First-principles data

[PET-MAD-S 1.6 (machine-learned potential)] IrSnTe4 (No. 12), P2/m order with 0% unlike pairs: V/N = 28.7 Å^3/atom
[vdW-DF2] Mg6S5Se (No. 12): V/N = 19.1 Å^3/atom